Computed values

In the lab, NbB2 (P6/mmm) shows a cohesive energy of 480.3 kcal/mol (derived from the formation enthalpy). When hexagonal niobium diboride is calculated with DFT (r2SCAN), the atomization energy per atom is 7.03 eV/atom.